Simulation summary

Within DD-PBE0 on HSE06 geometries, La on Hf's site next to interstitial Cu in monoclinic HfO2 in P21/c (charge -1, spin 1/2, about C1 symmetry, nucleus: O with 1 Cu at 1.94 Å, 2 Hf at 2.09 to 2.10 Å and 1 La at 2.42 Å, 1.94 Å from the atom with the most spin) (remark: this charge is never the stable one) is found to have an isotropic ¹⁷O HFCC of -27.5 MHz, an anisotropic ¹⁷O hyperfine coupling constant b (A∥ = a + 2b) of -13.3 MHz, a ¹⁷O quadrupolar coupling constant CQ of 3.10 MHz and a spin-up minus spin-down electron count in the atom's Voronoi cell of 0.080 electrons.